Calculated properties

Si0.5Ge0.5(100) with Si–Ge dimers each carrying OH on the Si and H on the Ge, the OH alternating sides along the row, reaction O-H* + HfCl4 → O-HfCl3* + HCl, supercell area of 1.22 nm²
functional: r²SCAN+rVV10
remark: not checked against measurements; one random arrangement of the alloy
ΔE, separated reactants → adsorbed products: -0.84 eV
overall energy change of reaction from isolated reactants to isolated products: -0.36 eV
desorption energy of the gaseous by-product: 0.47 eV

clean Ru(0001) surface, reaction C8H17S* + H2O → OctSH + OH* at a full inhibitor layer of 1-octanethiol (bound by OctSH → C8H17S* + ½ H2; 5.7 per nm²), 1.57 nm² supercell, gas pressure 10 Pa
functional: transition-state theory on r²SCAN+rVV10
remark: this method missed its lab check on layers' densities and losses; the loss may only thin the layer
log10(r_net / s⁻¹) per site at 150 °C, competing reactions neglected: -23.5
log10(r_net / s⁻¹) per site at 250 °C, competing reactions neglected: -17.4
log10(r_net / s⁻¹) per site at 350 °C, competing reactions neglected: -13.2
log10(r_net / s⁻¹) per site at 450 °C, competing reactions neglected: -10.4

amorphous WO3 with 4.1 OH per nm² (a model of tungsten's native oxide), carrying the product of O-H* + Ru(cymene)(chd) → O-Ru(chd)(cymene·H)*, reaction Ru(chd)(cymene·H)* + H2 → RuH(chd)* + cymene·H2 (with further changes of bonds), 1.46 nm² cell, gas at 10 Pa
functional: transition-state theory on r²SCAN+rVV10
remark: not checked against measurements; a lower path may exist; one patch of a glass that a learned potential made; other bonds change too
log10(r_net / s⁻¹) per site at 150 °C, competing reactions neglected: -8.8
log10(r_net / s⁻¹) per site at 250 °C, competing reactions neglected: -6.3
log10(r_net / s⁻¹) per site at 350 °C, competing reactions neglected: -4.6
log10(r_net / s⁻¹) per site at 450 °C, competing reactions neglected: -3.4

Mo(110) surface covered by half a monolayer of oxygen on triply coordinated sites in a (2×1) pattern, reaction MoCl5 → MoCl4* + Cl* at a full inhibitor layer of aniline (bound by aniline → C6H6N* + ½ H2; 3.9 per nm²), less one molecule per cell,, 1.82 nm² supercell, gas pressure 10 Pa
functional: transition-state theory on r²SCAN+rVV10
remark: not checked against measurements; the adsorbed precursor is ionized, so this holds only at about one per cell; the product can fall back, so it assumes a further step that takes 1 s; with estimated vibrations
log10(r_net / s⁻¹) per site at 250 °C, competing reactions neglected: 4.1
log10(r_net / s⁻¹) per site at 400 °C, competing reactions neglected: 1.8
log10(r_net / s⁻¹) per site at 550 °C, competing reactions neglected: -1.1

bare TiN(100), reaction Ru(tmm)(CO)3 → Ru(tmm)(CO)2* + CO* (Ru(tmm)(CO)3 = tricarbonyl(trimethylenemethane)ruthenium) at a full inhibitor layer of dichlorodimethylsilane (bound by SiMe2Cl2 → SiC2H6Cl* + Cl*; 1.7 per nm²), 1.78 nm² cell, gas at 10 Pa
functional: transition-state theory on r²SCAN+rVV10
remark: not checked against measurements; a higher saddle may lie on the way; its electronic state is in doubt; no saddle was found; the products lie above the transition state; with estimated vibrations
log10 of the forward rate per site in s⁻¹ at 250 °C, ignoring the reverse reaction: 0.9

Cl-covered α-cristobalite SiO2(101) (Cl coverage 4.9 nm⁻²), (cyclopentadienyl)tris(dimethylamido)hafnium adsorbed, supercell area of 1.63 nm²
functional: optB88-vdW//r²SCAN+rVV10
remark: not checked against measurements
energy change on adsorption of the intact molecule (negative if bound): -0.84 eV

clean Cu(111) surface, (cyclopentadienyl)trimethoxohafnium adsorbed on a full inhibitor layer of acetic acid (bound by AcOH → C2H3O2* + ½ H2; 6.7 per nm²), less one molecule per cell,, supercell area of 1.48 nm²
functional: r²SCAN+rVV10
remark: not checked against measurements
energy change on adsorption of the intact molecule (negative if bound): -0.82 eV

Cu2O(100) bearing 5.6 bridging OH per nm², as a model of copper's native oxide, with the product of WCl5 reacting at O-H* to give O-WCl4* and HCl, reaction WCl4* + H2 → WHCl3* + HCl, 1.43 nm² supercell, gas pressure 10 Pa
functional: transition-state theory on r²SCAN+rVV10
remark: not checked against measurements
log10 of the first-order rate constant for desorption of the gaseous product in s⁻¹ at 250 °C: 11.1
log10 of the probability of reaction per gas-surface collision at 250 °C: -12.1

Co native oxide surface model: wurtzite CoO(0001), 5.7 OH/nm², all bridging, reaction C4H9S* + H2 → BuSH + H* at a full inhibitor layer of butanethiol (bound by BuSH + OH* → C4H9S* + H2O; 5.7 per nm²), supercell area of 1.40 nm²
functional: r²SCAN+rVV10
remark: an unconfirmed saddle; the reference surface relaxed to a lower form; the surface rearranged as it relaxed
atoms-in-molecules (AIM) charge of the reacting S atom at the transition state: -0.13 e

bare W(110), reaction Hf(NMe2)4 → C8H23HfN4* + H* (by C-H scission; Hf(NMe2)4 = tetrakis(dimethylamido)hafnium) at a full inhibitor layer of pinacolborane (bound by HBpin → BC6H12O2* + ½ H2; 2.7 per nm²), 1.48 nm² cell, gas at 10 Pa
functional: transition-state theory on rev-vdW-DF2//r²SCAN+rVV10
remark: not checked against measurements; a product has no bond to the surface, and might desorb; assumes that the H is carried off; with estimated vibrations
log10(r_net / s⁻¹) per site at 150 °C, competing reactions neglected: -25.7
log10(r_net / s⁻¹) per site at 250 °C, competing reactions neglected: -22.1
log10(r_net / s⁻¹) per site at 350 °C, competing reactions neglected: -19.6

bare amorphous HfO2, reaction Ru(tmm)(CO)3 → Ru(tmm)(CO)2* + CO (Ru(tmm)(CO)3 = tricarbonyl(trimethylenemethane)ruthenium) at a full inhibitor layer of aniline (bound by aniline → C6H6N* + H*; 1.7 per nm²), less one molecule per cell,, 1.19 nm² cell
functional: r²SCAN+rVV10
remark: one patch of a glass that a learned potential made; the reference layer relaxed to a lower form
transition-state Ru–O distance (reacting atoms): 2.99 angstrom
transition-state Ru–C distance (reacting atoms): 2.95 angstrom

bare TaN(100) (cubic, distorted), pentakis(dimethylamido)tantalum adsorbed on a full inhibitor layer of acetic acid (bound by AcOH → C2H3O2* + ½ H2; 5.2 per nm²), less one molecule per cell,, 1.54 nm² supercell, gas pressure 10 Pa
functional: transition-state theory on rev-vdW-DF2//r²SCAN+rVV10
remark: not checked against measurements; its electronic state is in doubt; the ideal slab's distortion is peculiar to this cell; with estimated vibrations
log10 θ_mol,eq (fractional, non-reactive) at 250 °C: -7.8

β-Si3N4(0001) with 6.0 OH and 6.0 NH per nm², carrying the product of O-H* + Ru(EtCp)(NC4H4) → O-Ru(EtCp)* + pyrrole, reaction Ru(EtCp)* + H2 → RuH* + EtCpH, supercell area of 1.50 nm²
functional: optB88-vdW//r²SCAN+rVV10
remark: not checked against measurements; other bonds change too; the slab has a lower form
ΔE, separated reactants → adsorbed products: -0.52 eV
overall energy change of reaction from isolated reactants to isolated products: 2.74 eV
desorption energy of the gaseous by-product: 3.25 eV

Si(100)-(2×1) with two H per dimer, one on each dimer atom, reaction MoO2(acac)2 → MoO2(acac)* + acac* (opening one of the surface's Si-Si bonds; MoO2(acac)2 = bis(acetylacetonato)dioxomolybdenum), supercell area of 2.36 nm²
functional: optB88-vdW//r²SCAN+rVV10
remark: r2SCAN+rVV10 missed its lab check on barriers; a higher saddle may lie on the way; an unconfirmed saddle
energy barrier with respect to the adsorbed state: 1.62 eV
energy of the transition state with respect to the separated reactants: 0.61 eV